Simulation summary

r2SCAN+D3(BJ) predicts that a substitutional Y impurity at the Mg site in antifluorite dimagnesium carbide (1 of 32 replaced) (remark: doubtful: the moment doesn't fit the electron count, so bands are partly filled on this k-mesh) has a calculated largest energy gap near the Fermi level of 1.047 eV and a calculated gap between the highest occupied and lowest unoccupied levels of 0.000 eV.
r2SCAN predicts that a substitutional Bi impurity at the Se site in a sheet of tin(IV) selenide (1 of 24 replaced) has a calculated largest energy gap near the Fermi level of 0.621 eV and a calculated gap between the highest occupied and lowest unoccupied levels of 0.000 eV.
SCAN+rVV10 predicts that a neutral Hf vacancy in monoclinic K2PbHfSe4 in P2/m, #10 (periodic cell with 32 atoms) has a calculated largest energy gap near the Fermi level of 1.702 eV and a calculated gap between the highest occupied and lowest unoccupied levels of 0.029 eV.
r2SCAN gives a substitutional Si impurity at the As site (site 2 of 2) in monoclinic Al5As4Sb in Cm, #8 (1 of 12 replaced) a calculated largest energy gap near the Fermi level of 1.288 eV and a calculated gap between the highest occupied and lowest unoccupied levels of 0.000 eV.